Simulation summary

crystal & symmetry & system & theory & remark & result & observed \\
\hline
D024 ZrPt3 & P63/mmc & - & r2SCAN+rVV10 & - & formation enthalpy -1.12 eV/atom & formation enthalpy = -552 kJ/mol, or -1.43 eV/atom (298 K) \\
YSc2ZrTiN5 & R3m, No. 160 & spin-orbit: if heavy & linear response in r2SCAN & - & EPC constant λ 0.49 & - \\
In3Se2S2 & C2/m, No. 12 & - & r2SCAN & - & bulk modulus K 49 GPa & - \\
TbCuO3 & Pnma, No. 62 & u: 13.0, double counting: following, kelvin: 600 & r2SCAN+DMFT at 600 K with U = 13 eV, paramagnetic & 4f levels left out; 4f moments left out & DMFT gap in the paramagnetic phase 0.0 eV; maximum persistent local magnetic moment along one axis in the paramagnetic state (DMFT) 0.15 Bohr magnetons & - \\
ZnAl2SnP4 & I-4, No. 82 & - & HSE06+D3 & - & calculated band gap 2.09 eV & - \\
CsLa2Ag3Te5 & Cmcm & - & r2SCAN+rVV10 & - & formation enthalpy -1.13 eV/atom & - \\
CsNiO2 & P6/mmm & - & r2SCAN+U & - & formation enthalpy -1.13 eV/atom & - \\
NiSeO4 & Cmcm, No. 63 & - & r2SCAN+U & - & G 49.4 GPa; E-modulus 124 GPa & - \\
WSe2 & R3m, No. 160 & carriers: electrons & a thermal average over PBEsol's bands (fitted to HSE06's, with spin-orbit coupling) & - & m*_cond (electrons, HSE06 bands) 0.410 m_e & - \\
ScSe5 & Cmcm, No. 63 & - & Meep, on r2SCAN+rVV10 & - & wire grid polarizer contrast ratio at 365 nm 12.0 dB; 365 nm transmittance as a wire-grid polarizer 65 % & - \\
BaTi6O13 & P-1 & (11-2) surface & r2SCAN & - & surface energy 0.79 J m⁻² & - \\
Mg3CdO4 & Pmn21, No. 31 & - & HSE06 & - & a-axis lattice thermal conductivity at room temperature (BTE, HSE06) 21.89 W/mK; lattice thermal conductivity along the b axis at room temperature from the Boltzmann transport equation with HSE06 20.47 W/mK; lattice part of the thermal conductivity parallel to c at room temperature (Boltzmann transport theory, HSE06 hybrid DFT) 25.71 W/mK; phonon mean free path at 50% cumulative lattice thermal conductivity at room temperature (BTE, HSE06) 245.6 nm; average isotopically pure lattice thermal conductivity at room temperature (BTE, HSE06) 23.59 W/mK; relative contribution of four-phonon processes to the scattering of heat-carrying modes at room temperature, from the Boltzmann transport equation with HSE06 5.1 % & - \\